Calculated properties

Ga2Al2Sb3As (Fmm2) by DFT-r2SCAN (remark: doubtful: it includes the strain energy of another functional's geometry) -> energy relative to the composition-weighted average of GaAlSb2 and GaAlAs2 in their P-4m2 forms 15.99 meV per atom
ordered Ga0.5Al0.5Sb0.5As0.5 (I212121) by PBEsol+D3 (remark: doubtful: it includes the strain energy of another functional's geometry) -> energy relative to the composition-weighted average of GaAlSb2 and GaAlAs2 in their P-4m2 forms 12.54 meV per atom